Relaxed structures from a DFT study of C at the coincidence interface of Cu(111) with two sheets of 2H-MoS2

They can include metastable forms and reference structures, such as a clean host or a free molecule. Learned potentials proposed many of the starting structures, and made any amorphous part.

A periodic cell (CCu114Mo24S48), relaxed in r2SCAN+rVV10 with the first 31 atoms held:
187
Lattice="-10.0695 4.3602 0 1.2587 -10.9005 0 0 0 24.2559" pbc="T T T"
Cu -2.632 -4.004 0.628
Cu -3.869 -6.248 0.667
Cu -1.297 -6.196 0.668
Cu -5.198 -4.065 0.668
Cu -0.071 -3.953 0.667
Cu -3.957 -1.812 0.667
Cu -1.402 -1.752 0.668
Cu 1.121 -10.512 0.813
Cu -2.593 -8.385 0.753
Cu -0.075 -8.361 0.813
Cu -6.429 -6.229 0.761
Cu -7.684 -4.04 0.813
Cu -8.876 -1.82 0.761
Cu -6.446 -1.847 0.753
Cu -7.65 0.378 0.776
Cu -5.177 0.36 0.776
Cu -2.661 0.397 0.761
Cu -6.398 2.511 0.776
Cu -8.927 2.58 0.753
S -2.632 -4.004 22.599
S -2.005 -9.454 22.706
S -7.037 -7.277 22.706
S -3.888 -6.867 22.655
S -0.783 -6.52 22.654
S -8.926 -4.731 22.714
S -5.735 -4.347 22.654
S -7.665 -1.823 22.706
S -4.483 -1.485 22.655
S -1.378 -1.145 22.654
S -9.595 0.699 22.655
S -6.408 1.083 22.722
Cu -2.611 -6.909 2.731
Cu -3.886 -4.751 2.691
Cu -1.37 -4.724 2.691
Cu -5.156 -2.591 2.729
Cu -2.646 -2.56 2.691
Cu -0.14 -2.54 2.737
Cu -1.372 -9.094 2.815
Cu -7.682 -6.916 2.807
Cu -5.139 -6.922 2.762
Cu -0.113 -6.905 2.791
Cu -6.408 -4.761 2.783
Cu -8.937 -4.741 2.85
Cu -7.679 -2.574 2.804
Cu -8.941 -0.369 2.761
Cu -6.416 -0.401 2.787
Cu -3.899 -0.4 2.766
Cu -1.395 -0.373 2.788
Cu -7.68 1.804 2.782
Cu -5.137 1.796 2.781
Cu -3.879 -7.67 4.793
Cu -1.387 -7.647 4.838
Cu -7.682 -5.479 4.844
Cu -5.139 -5.481 4.794
Cu -2.618 -5.465 4.778
Cu -0.13 -5.467 4.814
Cu -6.418 -3.298 4.81
Cu -3.879 -3.303 4.778
Cu -1.388 -3.3 4.791
Cu -7.685 -1.118 4.815
Cu -5.151 -1.145 4.812
Cu -2.638 -1.135 4.816
Cu -0.133 -1.122 4.831
Cu -3.897 1.041 4.825
Cu -8.952 1.061 4.804
Cu -6.414 1.053 4.811
Cu -7.674 3.229 4.811
Cu -0.136 -9.842 4.86
Cu -8.943 -3.293 4.858
Cu -6.485 -6.267 6.849
Cu -3.805 -6.262 6.828
Cu -5.144 -3.959 6.839
Cu -7.692 0.323 6.842
Cu 1.105 -10.596 6.897
Cu -2.62 -8.412 6.876
Cu -0.122 -8.396 6.901
Cu -1.362 -6.213 6.904
Cu -7.686 -4.034 6.898
Cu -2.626 -4.033 6.921
Cu -0.146 -4.045 6.881
Cu -8.933 -1.851 6.881
Cu -3.894 -1.853 6.892
Cu -1.404 -1.878 6.894
Cu -6.419 -1.849 6.863
Cu -5.16 0.319 6.855
Cu -2.653 0.31 6.889
Cu -8.967 2.481 6.866
Cu -6.414 2.486 6.86
C -5.13 -5.502 7.946
Cu -1.393 -9.14 8.928
Cu -7.7 -6.993 8.949
Cu -8.952 -4.789 8.935
Cu -7.687 -2.584 8.923
Cu -0.152 -2.6 8.943
Cu -8.95 -0.404 8.91
Cu -6.43 -0.424 8.872
Cu -3.93 -0.439 8.937
Cu -1.417 -0.434 8.941
Cu -7.696 1.744 8.88
Cu -5.148 1.742 8.898
Cu -2.612 -6.972 9.011
Cu -0.127 -6.941 8.952
Cu -1.369 -4.768 9.022
Cu -5.182 -2.594 9.002
Cu -2.662 -2.592 9.019
Cu -5.142 -7.052 9.068
Cu -6.479 -4.765 9.076
Cu -3.842 -4.763 9.148
Cu -0.144 -9.878 10.928
Cu -8.928 -3.34 10.928
Cu -7.693 -1.122 10.9
Cu -6.431 1.024 10.859
Cu -3.913 1.011 10.925
Cu -8.934 1.057 10.938
Cu -1.318 -7.72 11.017
Cu -7.732 -5.569 11.015
Cu -0.064 -5.487 11.035
Cu -5.251 -1.128 10.998
Cu -2.71 -1.11 11.032
Cu -0.161 -1.136 10.964
Cu -7.695 3.143 11.005
Cu -3.853 -7.775 11.062
Cu -5.185 -5.585 11.139
Cu -2.591 -5.541 11.127
Cu -6.5 -3.345 11.068
Cu -3.971 -3.309 11.125
Cu -1.394 -3.286 11.068
S -3.645 -8.584 13.303
S -0.524 -8.242 13.287
S -8.662 -6.445 13.273
S -7.381 -3.529 13.299
S -1.147 -2.848 13.348
S -9.342 -1.004 13.305
S -6.126 -0.654 13.288
S -2.998 -0.306 13.303
S -8.052 1.923 13.274
S -5.499 -6.041 13.36
S -2.401 -5.698 13.385
S -4.238 -3.192 13.384
Mo -1.962 -9.358 14.876
Mo -6.992 -7.162 14.887
Mo -3.854 -6.804 14.938
Mo -0.71 -6.452 14.915
Mo -8.889 -4.623 14.869
Mo -5.736 -4.259 14.939
Mo -7.627 -1.72 14.875
Mo -4.469 -1.361 14.912
Mo -1.321 -0.999 14.894
Mo -9.514 0.82 14.888
Mo -6.365 1.183 14.86
Mo -2.585 -3.903 14.966
S -3.643 -8.656 16.444
S -0.494 -8.285 16.441
S -8.669 -6.43 16.433
S -7.446 -3.527 16.446
S -9.294 -0.994 16.447
S -6.167 -0.624 16.434
S -2.995 -0.262 16.449
S -8.033 1.911 16.427
S -5.546 -6.088 16.484
S -2.372 -5.738 16.504
S -4.276 -3.159 16.502
S -1.09 -2.796 16.477
S -3.91 -6.927 19.523
S -0.729 -6.563 19.525
S -5.8 -4.368 19.526
S -2.631 -4.001 19.476
S -4.524 -1.431 19.522
S -1.364 -1.074 19.525
S -9.528 0.713 19.523
S -2.005 -9.439 19.552
S -7.047 -7.283 19.552
S -8.924 -4.729 19.566
S -7.651 -1.825 19.552
S -6.407 1.085 19.559
Mo -2.428 -5.815 21.044
Mo -4.301 -3.271 21.044
Mo -1.163 -2.922 21.044
Mo -3.685 -8.723 21.11
Mo -0.538 -8.361 21.115
Mo -8.714 -6.552 21.116
Mo -5.572 -6.181 21.087
Mo -7.453 -3.636 21.116
Mo -9.344 -1.101 21.087
Mo -6.19 -0.73 21.109
Mo -3.047 -0.367 21.087
Mo -8.087 1.803 21.11

A periodic cell (CCu114Mo24S48), relaxed in r2SCAN+rVV10 with the first 31 atoms held:
187
Lattice="-10.0695 4.3602 0 1.2587 -10.9005 0 0 0 24.2559" pbc="T T T"
Cu -2.632 -4.004 0.628
Cu -3.869 -6.248 0.667
Cu -1.297 -6.196 0.668
Cu -5.198 -4.065 0.668
Cu -0.071 -3.953 0.667
Cu -3.957 -1.812 0.667
Cu -1.402 -1.752 0.668
Cu 1.121 -10.512 0.813
Cu -2.593 -8.385 0.753
Cu -0.075 -8.361 0.813
Cu -6.429 -6.229 0.761
Cu -7.684 -4.04 0.813
Cu -8.876 -1.82 0.761
Cu -6.446 -1.847 0.753
Cu -7.65 0.378 0.776
Cu -5.177 0.36 0.776
Cu -2.661 0.397 0.761
Cu -6.398 2.511 0.776
Cu -8.927 2.58 0.753
S -2.632 -4.004 22.599
S -2.005 -9.454 22.706
S -7.037 -7.277 22.706
S -3.888 -6.867 22.655
S -0.783 -6.52 22.654
S -8.926 -4.731 22.714
S -5.735 -4.347 22.654
S -7.665 -1.823 22.706
S -4.483 -1.485 22.655
S -1.378 -1.145 22.654
S -9.595 0.699 22.655
S -6.408 1.083 22.722
Cu -2.602 -6.892 2.733
Cu -3.874 -4.731 2.699
Cu -1.36 -4.719 2.691
Cu -5.145 -2.57 2.74
Cu -2.641 -2.548 2.689
Cu -0.135 -2.531 2.733
Cu -1.366 -9.076 2.807
Cu -7.674 -6.897 2.806
Cu -5.125 -6.897 2.759
Cu -0.095 -6.895 2.79
Cu -8.922 -4.726 2.85
Cu -6.391 -4.741 2.783
Cu -7.66 -2.565 2.815
Cu -8.93 -0.36 2.763
Cu -6.415 -0.38 2.788
Cu -3.9 -0.377 2.76
Cu -1.393 -0.36 2.783
Cu -7.675 1.827 2.78
Cu -5.137 1.821 2.788
Cu -0.127 -9.805 4.842
Cu -3.863 -7.615 4.806
Cu -1.365 -7.61 4.827
Cu -7.635 -5.439 4.84
Cu -5.113 -5.44 4.818
Cu -2.617 -5.44 4.791
Cu -0.115 -5.443 4.823
Cu -6.377 -3.274 4.832
Cu -3.868 -3.274 4.799
Cu -1.38 -3.289 4.779
Cu -7.668 -1.101 4.826
Cu -5.147 -1.101 4.811
Cu -2.649 -1.102 4.799
Cu -0.12 -1.096 4.806
Cu -8.931 1.077 4.797
Cu -6.409 1.09 4.813
Cu -3.888 1.087 4.823
Cu -7.633 3.283 4.802
Cu -8.918 -3.269 4.864
Cu 1.156 -10.447 6.846
Cu -1.463 -1.878 6.838
Cu -8.844 2.505 6.811
Cu -6.368 2.545 6.847
Cu -2.607 -8.34 6.865
Cu -0.113 -8.321 6.895
Cu -6.361 -6.164 6.887
Cu -3.865 -6.175 6.889
Cu -1.372 -6.153 6.902
Cu -7.636 -3.972 6.898
Cu -5.123 -4.003 6.903
Cu -2.641 -4.018 6.917
Cu -0.12 -4.008 6.908
Cu -8.92 -1.796 6.897
Cu -6.391 -1.823 6.873
Cu -3.908 -1.839 6.892
Cu -7.649 0.346 6.856
Cu -5.131 0.356 6.852
Cu -2.645 0.365 6.891
C -0.12 -1.111 7.927
Cu -1.371 -9.06 8.924
Cu -5.085 -6.912 8.937
Cu -8.914 -4.687 8.943
Cu -7.64 -2.527 8.927
Cu -6.395 -0.363 8.885
Cu -3.915 -0.381 8.94
Cu -7.632 1.814 8.903
Cu -5.124 1.816 8.869
Cu -7.576 -6.86 9.009
Cu -2.6 -6.901 8.97
Cu -0.099 -6.871 8.954
Cu -6.36 -4.714 8.958
Cu -3.864 -4.734 9.012
Cu -1.368 -4.727 9.032
Cu -5.138 -2.552 8.975
Cu -2.653 -2.561 9.04
Cu -8.904 -0.347 8.96
Cu -0.11 -2.603 9.113
Cu -1.447 -0.336 9.061
Cu -8.886 -3.239 10.941
Cu -7.63 -1.054 10.937
Cu -6.362 1.096 10.87
Cu -3.884 1.082 10.902
Cu -0.112 -9.755 10.991
Cu -3.826 -7.698 10.976
Cu -1.308 -7.634 10.993
Cu -5.138 -5.518 11.027
Cu -7.656 -5.419 10.97
Cu -0.034 -5.406 11.048
Cu -6.431 -3.284 10.993
Cu -5.199 -1.088 10.988
Cu -7.601 3.27 10.961
Cu -2.593 -5.491 11.083
Cu -3.934 -3.299 11.084
Cu -1.366 -3.23 11.129
Cu -2.694 -1.054 11.083
Cu -0.098 -1.012 11.097
Cu -8.833 1.158 11.065
S -0.589 -8.429 13.271
S -5.591 -6.223 13.301
S -7.477 -3.703 13.27
S -9.429 -1.158 13.322
S -6.217 -0.816 13.281
S -3.066 -0.481 13.325
S -8.158 1.717 13.304
S -4.98 2.131 13.279
S -10.018 4.242 13.301
S -2.473 -5.852 13.359
S -4.311 -3.346 13.36
S -1.221 -3.009 13.387
Mo -3.933 -6.972 14.899
Mo -0.791 -6.624 14.905
Mo -8.962 -4.804 14.867
Mo -5.816 -4.426 14.902
Mo -7.712 -1.894 14.871
Mo -4.555 -1.532 14.909
Mo -1.405 -1.171 14.928
Mo -9.6 0.64 14.925
Mo -6.446 1.012 14.859
Mo -3.299 1.375 14.869
Mo -8.332 3.56 14.882
Mo -2.675 -4.074 14.965
S -0.568 -8.455 16.43
S -5.614 -6.249 16.449
S -7.513 -3.704 16.43
S -6.253 -0.794 16.431
S -8.104 1.746 16.44
S -4.98 2.093 16.427
S -9.993 4.302 16.446
S -2.463 -5.917 16.486
S -4.373 -3.334 16.489
S -1.188 -2.977 16.504
S -9.377 -1.187 16.459
S -3.093 -0.422 16.458
S -3.913 -6.932 19.522
S -0.731 -6.568 19.524
S -5.802 -4.374 19.525
S -2.633 -4.007 19.475
S -4.527 -1.437 19.521
S -1.367 -1.079 19.525
S -9.53 0.707 19.522
S -2.008 -9.443 19.551
S -7.048 -7.288 19.553
S -8.927 -4.734 19.565
S -7.654 -1.831 19.552
S -6.409 1.08 19.558
Mo -2.431 -5.819 21.043
Mo -4.303 -3.275 21.043
Mo -1.164 -2.925 21.043
Mo -3.687 -8.725 21.109
Mo -0.539 -8.365 21.115
Mo -8.716 -6.554 21.115
Mo -5.573 -6.184 21.089
Mo -7.454 -3.64 21.115
Mo -9.345 -1.104 21.088
Mo -6.192 -0.733 21.108
Mo -3.049 -0.37 21.087
Mo -8.088 1.8 21.109

A periodic cell (CCu113Mo24S48), relaxed in r2SCAN+rVV10 with the first 31 atoms held:
186
Lattice="-10.0695 4.3602 0 1.2587 -10.9005 0 0 0 24.2559" pbc="T T T"
Cu -2.632 -4.004 0.628
Cu -3.869 -6.248 0.667
Cu -1.297 -6.196 0.668
Cu -5.198 -4.065 0.668
Cu -0.071 -3.953 0.667
Cu -3.957 -1.812 0.667
Cu -1.402 -1.752 0.668
Cu 1.121 -10.512 0.813
Cu -2.593 -8.385 0.753
Cu -0.075 -8.361 0.813
Cu -6.429 -6.229 0.761
Cu -7.684 -4.04 0.813
Cu -8.876 -1.82 0.761
Cu -6.446 -1.847 0.753
Cu -7.65 0.378 0.776
Cu -5.177 0.36 0.776
Cu -2.661 0.397 0.761
Cu -6.398 2.511 0.776
Cu -8.927 2.58 0.753
S -2.632 -4.004 22.599
S -2.005 -9.454 22.706
S -7.037 -7.277 22.706
S -3.888 -6.867 22.655
S -0.783 -6.52 22.654
S -8.926 -4.731 22.714
S -5.735 -4.347 22.654
S -7.665 -1.823 22.706
S -4.483 -1.485 22.655
S -1.378 -1.145 22.654
S -9.595 0.699 22.655
S -6.408 1.083 22.722
Cu -2.6 -6.893 2.729
Cu -3.883 -4.74 2.695
Cu -1.364 -4.713 2.693
Cu -5.15 -2.581 2.736
Cu -2.645 -2.552 2.703
Cu -0.139 -2.527 2.742
Cu -1.354 -9.08 2.812
Cu -7.683 -6.9 2.816
Cu -5.135 -6.906 2.762
Cu -0.095 -6.887 2.787
Cu -6.404 -4.752 2.791
Cu -7.663 -2.565 2.807
Cu -8.931 -0.353 2.765
Cu -6.407 -0.385 2.778
Cu -3.892 -0.384 2.764
Cu -1.394 -0.362 2.796
Cu -7.678 1.826 2.781
Cu -5.127 1.816 2.777
Cu -8.926 -4.728 2.862
Cu -3.865 -7.62 4.785
Cu -1.355 -7.613 4.82
Cu -5.136 -5.459 4.818
Cu -2.617 -5.436 4.782
Cu -0.116 -5.429 4.819
Cu -6.395 -3.293 4.829
Cu -3.883 -3.294 4.803
Cu -1.384 -3.273 4.804
Cu -7.667 -1.101 4.808
Cu -5.141 -1.121 4.8
Cu -2.638 -1.114 4.829
Cu -0.133 -1.095 4.849
Cu -8.94 1.098 4.809
Cu -6.401 1.081 4.786
Cu -3.876 1.077 4.814
Cu -7.669 3.275 4.818
Cu -0.111 -9.823 4.881
Cu -7.665 -5.46 4.875
Cu -8.921 -3.262 4.86
Cu -2.602 -8.338 6.83
Cu -7.671 0.346 6.814
Cu -5.137 0.339 6.818
Cu -6.385 2.542 6.786
Cu -0.098 -8.349 6.899
Cu -6.414 -6.187 6.901
Cu -3.864 -6.16 6.854
Cu -1.365 -6.148 6.884
Cu -7.661 -4.001 6.901
Cu -5.142 -4.019 6.906
Cu -2.634 -3.996 6.919
Cu -0.129 -3.974 6.901
Cu -8.926 -1.796 6.884
Cu -6.399 -1.842 6.855
Cu -3.896 -1.846 6.894
Cu -1.396 -1.828 6.922
Cu -2.63 0.348 6.899
Cu -8.947 2.549 6.88
Cu 1.164 -10.565 6.962
Cu -5.088 -6.919 8.836
Cu -6.402 -0.387 8.846
Cu -7.628 1.786 8.771
Cu -5.093 1.799 8.792
Cu -1.37 -9.063 8.896
Cu -2.609 -6.883 8.93
Cu -0.115 -6.85 8.932
Cu -8.916 -4.74 8.946
Cu -7.679 -2.522 8.912
Cu -3.906 -0.389 8.924
Cu -8.936 -0.289 8.935
Cu -6.422 -4.735 8.96
Cu -3.91 -4.748 9.014
Cu -1.38 -4.688 9.009
Cu -5.171 -2.569 8.967
Cu -2.672 -2.554 9.025
Cu -0.141 -2.505 8.996
Cu -1.379 -0.367 8.983
Cu -7.53 -6.989 9.205
C -7.174 2.969 10.319
Cu -6.386 1.12 10.789
Cu -0.204 -9.718 10.941
Cu -3.913 -7.685 10.914
Cu -8.963 -3.186 10.916
Cu -7.688 -0.996 10.899
Cu -3.938 1.104 10.882
Cu -1.381 -7.597 10.956
Cu -5.363 -5.723 10.992
Cu -2.641 -5.473 11.047
Cu -7.8 -5.364 11.025
Cu -0.05 -5.318 11.021
Cu -6.491 -3.295 10.981
Cu -5.259 -1.077 10.968
Cu -2.76 -1.048 11.039
Cu -8.743 1.546 10.97
Cu -3.996 -3.336 11.061
Cu -1.353 -3.186 11.069
Cu -0.257 -0.937 11.079
S -3.695 -8.754 13.249
S -0.569 -8.403 13.234
S -7.45 -3.672 13.242
S -5.575 -6.185 13.275
S -2.455 -5.825 13.319
S -4.296 -3.325 13.333
S -1.205 -2.986 13.343
S -9.405 -1.129 13.276
S -6.195 -0.796 13.252
S -3.052 -0.462 13.293
S -8.162 1.739 13.269
S -9.99 4.275 13.253
Mo -8.945 -4.772 14.828
Mo -7.691 -1.866 14.841
Mo -6.432 1.037 14.819
Mo -3.279 1.396 14.836
Mo -8.307 3.581 14.834
Mo -3.91 -6.948 14.86
Mo -0.772 -6.596 14.867
Mo -5.798 -4.404 14.873
Mo -2.653 -4.049 14.931
Mo -4.536 -1.508 14.881
Mo -1.387 -1.149 14.887
Mo -9.585 0.668 14.886
S -0.549 -8.427 16.396
S -8.712 -6.575 16.399
S -5.594 -6.231 16.413
S -2.443 -5.894 16.45
S -7.497 -3.678 16.4
S -9.361 -1.16 16.422
S -6.235 -0.763 16.4
S -3.069 -0.399 16.427
S -8.088 1.771 16.401
S -4.962 2.115 16.39
S -4.351 -3.312 16.461
S -1.17 -2.949 16.469
S -2.007 -9.442 19.55
S -3.912 -6.931 19.521
S -0.731 -6.568 19.522
S -5.802 -4.373 19.523
S -2.633 -4.007 19.473
S -7.653 -1.829 19.549
S -4.526 -1.435 19.52
S -1.365 -1.079 19.522
S -9.529 0.708 19.52
S -7.048 -7.286 19.551
S -8.926 -4.733 19.564
S -6.408 1.08 19.557
Mo -2.429 -5.817 21.043
Mo -4.303 -3.275 21.042
Mo -1.165 -2.924 21.042
Mo -3.687 -8.725 21.108
Mo -0.539 -8.364 21.113
Mo -8.717 -6.554 21.115
Mo -5.573 -6.183 21.087
Mo -7.453 -3.638 21.114
Mo -9.345 -1.104 21.086
Mo -6.192 -0.734 21.109
Mo -3.047 -0.37 21.085
Mo -8.088 1.8 21.108

A slab (CCu114Mo24S48), relaxed in r2SCAN+rVV10 with the first 31 atoms held:
187
Lattice="-10.0695 4.3602 0 1.2587 -10.9005 0 0 0 34.94" pbc="T T F"
S -2.632 -4.004 15.807
S -2.005 -9.453 15.914
S -7.037 -7.276 15.914
S -3.888 -6.866 15.863
S -0.783 -6.52 15.862
S -8.925 -4.73 15.922
S -5.735 -4.347 15.862
S -7.665 -1.822 15.914
S -4.483 -1.485 15.863
S -1.377 -1.145 15.862
S -9.595 0.7 15.863
S -6.408 1.083 15.93
Cu -3.868 -6.247 18.131
Cu -1.297 -6.195 18.132
Cu -5.197 -4.064 18.132
Cu -2.632 -4.004 18.092
Cu -0.071 -3.953 18.131
Cu -3.956 -1.811 18.131
Cu -1.401 -1.752 18.132
Cu -2.593 -8.385 18.217
Cu -6.429 -6.229 18.224
Cu -8.876 -1.819 18.224
Cu -6.445 -1.847 18.217
Cu -7.65 0.378 18.24
Cu -5.176 0.36 18.24
Cu -2.66 0.397 18.224
Cu -6.398 2.511 18.24
Cu -8.927 2.581 18.217
Cu 1.121 -10.511 18.276
Cu -0.075 -8.361 18.276
Cu -7.684 -4.04 18.276
S -3.666 -8.725 6.516
S -0.519 -8.362 6.516
S -8.701 -6.545 6.516
S -5.554 -6.181 6.517
S -2.407 -5.818 6.518
S -7.442 -3.638 6.516
S -4.295 -3.275 6.518
S -1.148 -2.912 6.518
S -9.33 -1.094 6.517
S -6.183 -0.731 6.516
S -3.036 -0.368 6.517
S -8.071 1.812 6.516
Mo -1.987 -9.452 8.073
Mo -7.022 -7.271 8.073
Mo -3.876 -6.908 8.074
Mo -0.729 -6.545 8.074
Mo -8.91 -4.728 8.073
Mo -5.764 -4.365 8.074
Mo -2.617 -4.001 8.075
Mo -7.652 -1.821 8.073
Mo -4.505 -1.457 8.074
Mo -1.358 -1.094 8.074
Mo -9.539 0.722 8.074
Mo -6.393 1.086 8.073
S -3.666 -8.726 9.632
S -0.519 -8.362 9.632
S -8.7 -6.544 9.632
S -5.555 -6.182 9.632
S -2.407 -5.819 9.632
S -7.443 -3.638 9.632
S -4.296 -3.274 9.632
S -1.148 -2.911 9.632
S -9.33 -1.095 9.632
S -6.184 -0.731 9.632
S -3.036 -0.367 9.632
S -8.071 1.812 9.632
S -3.91 -6.928 12.729
S -0.73 -6.565 12.731
S -5.8 -4.371 12.73
S -2.631 -4.004 12.684
S -4.524 -1.435 12.729
S -1.365 -1.077 12.731
S -9.529 0.71 12.728
S -2.006 -9.441 12.76
S -7.047 -7.284 12.76
S -8.925 -4.731 12.773
S -7.653 -1.827 12.76
S -6.408 1.083 12.767
Mo -3.686 -8.722 14.316
Mo -0.538 -8.361 14.322
Mo -8.716 -6.553 14.322
Mo -5.571 -6.181 14.294
Mo -2.429 -5.818 14.252
Mo -7.451 -3.639 14.322
Mo -4.303 -3.273 14.251
Mo -1.162 -2.922 14.251
Mo -9.346 -1.101 14.294
Mo -6.19 -0.732 14.316
Mo -3.047 -0.37 14.295
Mo -8.088 1.801 14.316
Cu -5.132 -6.911 20.229
Cu -2.606 -6.903 20.195
Cu -0.105 -6.898 20.249
Cu -6.402 -4.749 20.249
Cu -3.884 -4.741 20.151
Cu -1.37 -4.719 20.151
Cu -5.156 -2.579 20.196
Cu -2.645 -2.553 20.151
Cu -0.137 -2.532 20.196
Cu -8.937 -0.356 20.229
Cu -3.9 -0.388 20.229
Cu -1.393 -0.368 20.249
Cu -1.365 -9.091 20.277
Cu -7.674 -6.904 20.277
Cu -8.927 -4.732 20.323
Cu -7.672 -2.561 20.277
Cu -6.418 -0.384 20.253
Cu -7.676 1.823 20.253
Cu -5.136 1.808 20.253
Cu -2.631 -5.459 22.236
Cu -3.892 -3.29 22.237
Cu -1.383 -3.283 22.236
Cu -0.121 -9.839 22.323
Cu -3.877 -7.641 22.275
Cu -1.376 -7.64 22.289
Cu -7.656 -5.46 22.324
Cu -5.132 -5.459 22.27
Cu -0.132 -5.449 22.268
Cu -8.938 -3.273 22.324
Cu -6.408 -3.286 22.29
Cu -7.685 -1.095 22.297
Cu -5.158 -1.119 22.273
Cu -2.641 -1.125 22.269
Cu -0.12 -1.106 22.289
Cu -8.94 1.089 22.273
Cu -6.412 1.078 22.285
Cu -3.893 1.059 22.296
Cu -7.656 3.267 22.297
Cu -2.633 -8.386 24.342
Cu -6.393 -6.184 24.349
Cu -3.886 -6.198 24.329
Cu -1.381 -6.195 24.332
Cu -5.154 -4.013 24.333
Cu -2.638 -4.015 24.291
Cu -0.124 -4.004 24.329
Cu -8.95 -1.823 24.35
Cu -6.424 -1.833 24.342
Cu -3.903 -1.842 24.328
Cu -1.378 -1.838 24.331
Cu -5.159 0.335 24.333
Cu -2.638 0.322 24.349
Cu -7.679 0.354 24.334
Cu -8.924 2.534 24.342
Cu -6.402 2.528 24.333
Cu 1.148 -10.557 24.358
Cu -0.126 -8.383 24.359
Cu -7.676 -4.006 24.359
Cu -1.379 -9.132 26.392
Cu -2.633 -6.961 26.395
Cu -7.653 -6.913 26.393
Cu -5.144 -6.93 26.394
Cu -0.13 -6.935 26.399
Cu -3.917 -4.76 26.374
Cu -1.361 -4.756 26.373
Cu -8.933 -4.745 26.402
Cu -6.418 -4.734 26.399
Cu -7.696 -2.554 26.392
Cu -5.188 -2.552 26.396
Cu -2.642 -2.543 26.374
Cu -0.094 -2.544 26.395
Cu -8.936 -0.373 26.394
Cu -6.428 -0.378 26.381
Cu -3.906 -0.394 26.393
Cu -1.367 -0.39 26.398
Cu -7.661 1.802 26.381
Cu -5.155 1.78 26.381
C -2.64 -4.017 27.698
Cu -0.108 -9.85 28.439
Cu -3.911 -7.71 28.444
Cu -7.668 -5.454 28.439
Cu -5.186 -5.487 28.449
Cu -0.093 -5.494 28.45
Cu -8.952 -3.299 28.44
Cu -6.475 -3.272 28.449
Cu -7.687 -1.106 28.433
Cu -5.2 -1.072 28.446
Cu -2.638 -1.081 28.449
Cu -0.072 -1.073 28.448
Cu -8.875 1.083 28.445
Cu -6.415 1.067 28.425
Cu -3.897 1.05 28.435
Cu -7.66 3.255 28.433
Cu -1.369 -7.719 28.45
Cu -2.633 -5.666 28.573
Cu -4.067 -3.196 28.579
Cu -1.212 -3.197 28.576
